Computed values

crystal; space group; system; functional; calculated band-gap energy [eV]
TiNi3; Pmmn; at 5 GPa; PBEsol; 0.00